ωB97M-V/SMD//B3LYP-D4 predicts that the aqueous cleavage of the Si-O bond of Si(OH)-O at a corner of the cube Si8O12, whose other corners bear H (a cluster model of SiO2) by acid hydrolysis with H3O⁺ (3 extra explicit H2O, [etchant] = 1 M, associative pathway) (remark: this method missed its lab check; the change with temperature is unreliable; probably too high, as the hydronium must stay beside the bond) has an activation free energy at 80 °C (largest rise from the reactants or any earlier minimum) of 108.5 kJ mol⁻¹, a log10 of the Eyring rate constant per bond (s⁻¹) at 80 °C and 1 M etchant of -3.2, an activation free energy at 160 °C (largest rise from the reactants or any earlier minimum) of 123.3 kJ mol⁻¹ and a log10 of the Eyring rate constant per bond (s⁻¹) at 160 °C and 1 M etchant of -1.9.
ωB97M-V/SMD//B3LYP-D4 gives Ga–N bond cleavage in Ga(OH)2(H2O)-NHGa(OH)2(H2O) (a cluster model of GaN) by HF together with H3O⁺ in aqueous solution (3 more waters included explicitly, 1 mol dm⁻³ etchant with its components already associated, metal first takes up the new ligand) (remark: this method missed its lab check; the change with temperature is unreliable; rough, as its top isn't a saddle; the metal has fewer neighbors than in many solids, so may react far more easily than its film; the metal may hold too few waters; ωB97M-V's barriers on metals are below measured ones; forms with a further bridge, which can be much lower, were left out) an activation free energy at 80 °C (largest rise from the reactants or any earlier minimum) of 66.9 kJ mol⁻¹ and a log10 of the pseudo-first-order Eyring rate constant per bond in s⁻¹ at 80 °C and 1 mol/L preassociated etchant of 3.0.
ωB97M-V/SMD//B3LYP-D4 predicts that the aqueous cleavage of the Si-O bond of Si(OH)3-OAl(OH)3⁻ (a cluster model of a silicate of Al) by F⁻ (3 extra explicit H2O, [etchant] = 1 M, associative pathway) (remark: this method missed its lab check; the change with temperature is unreliable; continuum solvation is poor at so high a charge; the metal has fewer neighbors than in many solids, so may react far more easily than its film; the metal may hold too few waters; forms with a further bridge, which can be much lower, were left out) has an activation free energy at 80 °C (largest rise from the reactants or any earlier minimum) of 103.8 kJ mol⁻¹ and a log10 of the Eyring rate constant per bond (s⁻¹) at 80 °C and 1 M etchant of -2.5.
ωB97M-V/SMD//B3LYP-D4 predicts that Si–O scission (cluster: Si(CH3)2(OH)-OSiH3, model for: low-k OSG, etchant: aq. H2PO4⁻) (3 extra explicit H2O, [etchant] = 1 M, associative pathway) (remark: this method missed its lab check; the change with temperature is unreliable) has an activation free energy at 80 °C (largest rise from the reactants or any earlier minimum) of 110.1 kJ mol⁻¹, a log10 of the Eyring rate constant per bond (s⁻¹) at 80 °C and 1 M etchant of -3.4, an activation free energy at 160 °C (largest rise from the reactants or any earlier minimum) of 126.7 kJ mol⁻¹ and a log10 of the Eyring rate constant per bond (s⁻¹) at 160 °C and 1 M etchant of -2.3.
ωB97M-V/SMD//B3LYP-D4 predicts that the aqueous cleavage of the Ga-O bond of Ga(OH)2(H2O)-OSn(OH)3 (a cluster model of an oxide of In, Ga, Zn or Sn, such as IGZO or ITO) by water (pure-water hydrolysis, 3 explicit water molecules added) (remark: this method missed its lab check; the change with temperature is unreliable; the metal has fewer neighbors than in many solids, so may react far more easily than its film; the metal may hold too few waters; ωB97M-V's barriers on metals are below measured ones; forms with a further bridge, which can be much lower, were left out) has an activation free energy at 80 °C (largest rise from the reactants or any earlier minimum) of 33.2 kJ mol⁻¹, a log10 k (Eyring, per bond, k in s⁻¹, 80 °C, pure water) of 8.0, an activation free energy at 160 °C (largest rise from the reactants or any earlier minimum) of 33.0 kJ mol⁻¹ and a log10 k (Eyring, per bond, k in s⁻¹, 160 °C, pure water) of 9.0.
ωB97M-V/SMD//B3LYP-D4 gives the reaction of HF with Al(OH)F(H2O)–OAl(OH)2(H2O) (model compound for Al2O3) that cleaves the Al–O linkage in aqueous solution (3 added explicit waters, c(etchant) = 1 mol/L, via initial addition of the new group to the metal) (remark: this method missed its lab check; the change with temperature is unreliable; the metal has fewer neighbors than in many solids, so may react far more easily than its film; the metal may hold too few waters; ωB97M-V's barriers on metals are below measured ones; forms with a further bridge, which can be much lower, were left out) an activation free energy at 80 °C (largest rise from the reactants or any earlier minimum) of 51.0 kJ mol⁻¹ and a log10 of the Eyring rate constant per bond (s⁻¹) at 80 °C and 1 M etchant of 5.3.
ωB97M-V/SMD//B3LYP-D4 gives the aqueous-phase hydrolysis of the Ti-O linkage by water in the Ti(OH)3-OTi(OH)3 cluster representing TiO2 (pure-water hydrolysis, 6 explicit water molecules added) (remark: this method missed its lab check; the change with temperature is unreliable; the metal has fewer neighbors than in many solids, so may react far more easily than its film; the metal may hold too few waters; ωB97M-V's barriers on metals are below measured ones; forms with a further bridge, which can be much lower, were left out) an activation free energy at 80 °C (largest rise from the reactants or any earlier minimum) of 38.7 kJ mol⁻¹, a log10 k (Eyring, per bond, k in s⁻¹, 80 °C, pure water) of 7.1, an activation free energy at 160 °C (largest rise from the reactants or any earlier minimum) of 58.0 kJ mol⁻¹ and a log10 k (Eyring, per bond, k in s⁻¹, 160 °C, pure water) of 6.0.
ωB97M-V/SMD//B3LYP-D4 predicts that hydrolytic cleavage of the silicon–carbon bond of the low-k organosilicate model compound Si(OH)3-CH3 by H3O⁺ in aqueous acid (etchant at 1 mol/L, no additional explicit waters, direct adduct-free path) (remark: this method missed its lab check; the change with temperature is unreliable; a structure keeps a stray imaginary mode; with so few waters the barrier may be far off) has an activation free energy at 80 °C (largest rise from the reactants or any earlier minimum) of 129.8 kJ mol⁻¹, a log10 of the Eyring rate constant per bond (s⁻¹) at 80 °C and 1 M etchant of -6.3, an activation free energy at 160 °C (largest rise from the reactants or any earlier minimum) of 139.1 kJ mol⁻¹ and a log10 of the Eyring rate constant per bond (s⁻¹) at 160 °C and 1 M etchant of -3.8.
ωB97M-V/SMD//B3LYP-D4 gives the Si–N bond-breaking reaction between HF and SiF3-NHSiH3 (silicon nitride in the cluster approximation) under aqueous conditions (2 extra explicit H2O, [etchant] = 1 M, associative pathway) (remark: this method missed its lab check; the change with temperature is unreliable; rough, as its top isn't a saddle; ωB97M-V's Si-N barriers are far below those from measured etch rates) an activation free energy at 80 °C (largest rise from the reactants or any earlier minimum) of 45.0 kJ mol⁻¹ and a log10 of the Eyring rate constant per bond (s⁻¹) at 80 °C and 1 M etchant of 6.2.
ωB97M-V/SMD//B3LYP-D4 gives aqueous peracetic acid oxidizing the Si-Si bond of the SiGe model cluster Si(OH)3-Si(GeH3)3 (stepwise oxidation mechanism, 3 additional explicit waters, etchant concentration 1 mol/L) (remark: this method missed its lab check; the change with temperature is unreliable) an activation free energy at 80 °C (largest rise from the reactants or any earlier minimum) of 83.3 kJ mol⁻¹ and a log10 of the Eyring rate constant per bond (s⁻¹) at 80 °C and 1 M etchant of 0.5.
ωB97M-V/SMD//B3LYP-D4 gives the aqueous cleavage of the Si-O bond of Si(OSi(OH)3)F2-OSi(OH)3 (a cluster model of SiO2) by acid hydrolysis with H3O⁺ (3 extra explicit H2O, [etchant] = 1 M, associative pathway) (remark: this method missed its lab check; the change with temperature is unreliable; probably too high, as the hydronium must stay beside the bond) an activation free energy at 80 °C (largest rise from the reactants or any earlier minimum) of 89.1 kJ mol⁻¹, a log10 of the Eyring rate constant per bond (s⁻¹) at 80 °C and 1 M etchant of -0.3, an activation free energy at 160 °C (largest rise from the reactants or any earlier minimum) of 105.3 kJ mol⁻¹ and a log10 of the Eyring rate constant per bond (s⁻¹) at 160 °C and 1 M etchant of 0.3.
ωB97M-V/SMD//B3LYP-D4 gives the aqueous cleavage of the Si-N bond of Si(CH3)(OH)2-NHSiH3 (a cluster model of SiCN) by H3PO4 with H3O⁺ (3 further explicit waters, etchant at 1 mol/L, its parts already together, associative path) (remark: this method missed its lab check; the change with temperature is unreliable; ωB97M-V's Si-N barriers are far below those from measured etch rates) an activation free energy at 80 °C (largest rise from the reactants or any earlier minimum) of 55.1 kJ mol⁻¹, a log10 of the pseudo-first-order Eyring rate constant per bond in s⁻¹ at 80 °C and 1 mol/L preassociated etchant of 4.7, an activation free energy at 160 °C (largest rise from the reactants or any earlier minimum) of 74.1 kJ mol⁻¹ and a log10 of the pseudo-first-order Eyring rate constant per bond in s⁻¹ at 160 °C and 1 mol/L preassociated etchant of 4.0.
ωB97M-V/SMD//B3LYP-D4 gives Si–O bond cleavage in Si(OH)3-OSi(OSiH3)3 (a cluster model of SiO2) by HF2⁻ in aqueous solution (3 extra explicit H2O, [etchant] = 1 M, associative pathway) (remark: this method missed its lab check; the change with temperature is unreliable) an activation free energy at 80 °C (largest rise from the reactants or any earlier minimum) of 61.4 kJ mol⁻¹ and a log10 of the Eyring rate constant per bond (s⁻¹) at 80 °C and 1 M etchant of 3.8.